Calculated properties

When orthorhombic Ni5CaAs3 (Cmcm) is calculated with r2SCAN meta-GGA, the interband ε2 (3 eV) is 8.1 and the interband ε2 (5 eV) is 6.9.